Calculated properties

1. near-interface Zn_Hf in an a-HfO2/a-InGaZn4O7 stack, a-HfO2, 1.7 Å from interface 1, 7-fold O-coordinated site, E_F = VBM of a-InGaZn4O7, μ referenced to hcp Zn and hcp Hf: HSE06 (remark: one site in one model; a hybrid's energy for a metal is a doubtful reference; not checked against measurements) ΔE_f, charge state -2 11.83 eV
2. wurtzite GaN, complex formed by substitutional F on the N site and substitutional F on the N site, charge +1, spin 1/2, about C1 symmetry, nucleus: Ga with 3 N at 1.95 to 1.99 Å, with the most spin: DD-PBE0 on HSE06 geometries (remark: this charge is never the stable one; the isotropic part lacks core polarization) A_iso(⁶⁹Ga) 1073 MHz, axial hyperfine coupling constant b of ⁶⁹Ga (with A∥ = a + 2b) 48.2 MHz
3. bare Al(111), band of the antisymmetric Mo-F stretch of F bonded to Al and Mo (mixed with the motion of the slab's own bonds; 2 modes per cell) at the reacting site after the step MoF6 → MoF5* + F*, 1.1 nm² cell: r2SCAN+rVV10 (remark: the product may have lower forms) mean bond length ⟨r⟩ of the stretching bonds 2.151 Å, k_∥ (Cartesian, interatomic, along the bond) 4.9 eV/Å²
4. hydroxylated m-HfO2(-111) with 2.3 terminal and 2.3 bridging OH per nm², reaction O-H* + BBr3 → O-BBr2* + HBr (first ligand exchange), 1.31 nm² surface cell: r2SCAN+rVV10 (remark: the saddle covers only a later part of the step) zero-point correction to the activation barrier (from the start of the path) -0.02 eV, ZPE correction to the TS energy (relative to separated reactants) 0.02 eV
5. HfC (Fm-3m), substitutional Ag on the Hf site, rich limits from the elemental reference phases or the onset of spontaneous vacancy formation, neglecting secondary compound phases: optB86b-vdW on r2SCAN geometries (remark: not checked against measurements) Ag impurity formation energy in the Hf-rich limit, referenced to bulk Ag 6.79 eV, Ag impurity formation energy in the C-rich limit, referenced to bulk Ag 5.37 eV
6. short-circuited capacitor of tetragonal P4mm PbTiO3(001) with Co-terminated CoAl(001) electrodes, 16 cation planes thick, ending in TiO2 below and PbO above, CsCl-type CoAl strained to fit the film, abrupt single-domain model, polarized away from the top interface, planes counted from the interface that the polarization points away from: r2SCAN+rVV10 (remark: not checked against measurements) mean Bader charge per cation in cation plane 1 1.35 e, mean Bader charge per cation in cation plane 2 2.30 e, mean Bader charge per cation in cation plane 3 1.43 e, mean Bader charge per cation in cation plane 4 2.30 e, mean Bader charge per cation in cation plane 5 1.43 e, mean Bader charge per cation in cation plane 6 2.30 e
7. zircon (ZrSiO4), complex formed by substitutional N on the O site and substitutional P on the Si site, charge -2, Cs symmetry, local vibrational mode: the 2nd highest of 3, in a phonon gap: PBEsol at r2SCAN's lattice (remark: its lab check passed, but had no case like this) harmonic vibrational wavenumber 760 cm-1
8. amorphous In-Ga-Zn oxide (In:Ga:Zn = 3:1:1), Ga atom (bonded to 4 O; to 5 O without the defect; 2.44 Å from the defect) at an O vacancy (charge 0; the missing O was bonded to 1 In and 2 Ga; nearest metals In at 1.5 Å, Ga at 1.6 Å, Ga at 2.4 Å, Zn at 2.7 Å and In at 3.4 Å): HSE06 on r2SCAN geometries (remark: such values missed their lab check; a learned potential made the glass) C_Q(⁷¹Ga) -10.8 MHz
9. gaseous MoCl2(NCMe), name: (acetonitrile)dichloromolybdenum: G0W0@ωB97X-D3(BJ)//ωB97X-D3(BJ) (remark: not checked against measurements) electron binding energy of occupied level 7, numbered downward from the highest with degenerate levels taken together 12.5 eV, electron binding energy of occupied level 8, numbered downward from the highest with degenerate levels taken together 13.2 eV, electron binding energy of occupied level 9, numbered downward from the highest with degenerate levels taken together 13.5 eV, electron binding energy of occupied level 10, numbered downward from the highest with degenerate levels taken together 13.7 eV, electron binding energy of occupied level 11, numbered downward from the highest with degenerate levels taken together 14.6 eV, electron binding energy of occupied level 12, numbered downward from the highest with degenerate levels taken together 15.9 eV
10. the aqueous cleavage of the Si-C bond of SiF3-CH2SiH3 (a cluster model of SiC or SiCO) by two HF, 3 further explicit waters, etchant at 1 mol/L, its parts already together, associative path: ωB97M-V/C-PCM//B3LYP-D4 (remark: this method missed its lab check) Gibbs energy of activation at 25 °C taken as the largest increase from the reactants or any preceding minimum 155.1 kJ mol⁻¹, log10 of the reaction rate per bond in 1/s from the Eyring equation at 25 °C with the preassociated etchant complex at 1 M -14.4
11. amorphous Ga-Zn-O with Ga:Zn = 1:5, Zn atom (bonded to 4 O; 3.06 Å from the defect) at interstitial H (charge -1; as H on metal; nearest metals Zn at 1.7 Å, Ga at 1.8 Å, Zn at 2.2 Å, Zn at 3.0 Å and Zn at 3.1 Å): LAK on r2SCAN geometries (remark: such values missed their lab check; a learned potential made the glass; usually not the lowest form at this charge) nuclear quadrupole coupling constant C_Q of ⁶⁷Zn 15.0 MHz
12. a shorted capacitor of polar (Pca21) HfO2 (111) between Ru(0001) electrodes, 6 cation planes thick, hcp Ru strained to fit the film, abrupt single-domain model, polarization counted from cubic fluorite, with 1 O added for each outermost cation at its top interface, at the bottom electrode: TASK on r2SCAN+rVV10 geometries (remark: the same calculation in r2SCAN+rVV10 missed its lab check; includes any change in the interface's bonding) ferroelectric modulation of the electron barrier height (polarisation away from minus towards the electrode) -0.18 eV
13. periodic bulk crystal of LaCl3 (P63/m), etch reaction LaCl3(s) + 3 CF3COOH(g) → La(CF3COO)3(g) + 3 HCl(g): RPBE//r2SCAN+rVV10 (remark: only r2SCAN+rVV10 has a lab check's verdict) overall energy of reaction per atom etched 1.30 eV
14. amorphous phase of In-Ga-Zn-O with 2:1:2 cation stoichiometry, Zn atom (bonded to 4 O; 2.74 Å from the defect) at interstitial H (charge -1; as H on metal; nearest metals In at 1.8 Å, In at 2.0 Å, Zn at 2.4 Å, Zn at 2.7 Å and In at 3.2 Å): LAK on r2SCAN geometries (remark: such values missed their lab check; a learned potential made the glass; usually not the lowest form at this charge) nuclear quadrupole coupling constant C_Q of ⁶⁷Zn -22.2 MHz
15. amorphous In-Ga-Zn oxide (In:Ga:Zn = 3:2:1), O atom (bonded to 3 In; 3.67 Å from the defect) at an O vacancy (charge +2; the missing O was bonded to 4 In; nearest metals In at 2.3 Å, In at 2.4 Å, In at 2.6 Å, In at 2.7 Å and Ga at 3.3 Å): r2SCAN (remark: such values missed their lab check; a learned potential made the glass; the structure isn't a minimum in HSE06) electric quadrupole coupling constant C_Q of the O-17 nucleus 5.51 MHz, η (EFG) 0.22
16. reaction Hf(N(CH3)2)2(NH3)* = Hf(N(CH3)2)2* + NH3* on the HfN(100) surface terminated by Hf/N: optB88-vdW//rev-vdW-DF2 (remark: the same calculation in rev-vdW-DF2 missed its lab check; only an estimate, as no saddle converged) E_a from the adsorbed reactant 0.87 eV